SrTeSe2 (space group Pmn21) by r2SCAN meta-GGA => refractive index for light polarized along the a axis 3.672, nb 2.314, n (E ∥ c) 3.260
Cu2AlBS4 (space group I-4, no. 82) by r2SCAN meta-GGA => ordinary refractive index 2.618, n (E ∥ c) 2.582